Calculations on heavily doped β-Ga2O3 (C2/m) in which Ce occupies 2.5% of the Ga positions (N_Ce = 9.5×10²⁰ cm⁻³) (charge-neutral periodic doping, site bonded to 6 oxygen atoms, cell fixed to the undoped r2SCAN lattice, no spin-orbit interaction) with r2SCAN (remark: not checked against measurements; dopant states pin the Fermi level, so the carrier count is an estimate) yield a Ce contribution to the conduction band minimum of 0.4 % and a conduction-band-edge spin splitting ΔEc (minority − majority) of 0.003 eV.
Calculations on Ce-substituted β-Ga2O3 (C2/m, Ce on Ga sites, Ce/(Ce+Ga) = 4.17 at.%, 1.6×10²¹ cm⁻³) (periodic supercell, dopant charge state q = 0, site next to 6 O, undoped r2SCAN cell parameters, site point group m, SOC not included) with LAK on r2SCAN geometries (remark: not checked against measurements; dopant states pin the Fermi level, so the carrier count is an estimate) yield a Ce contribution to the conduction band minimum of 1.2 % and a conduction-band-edge spin splitting ΔEc (minority − majority) of 0.007 eV.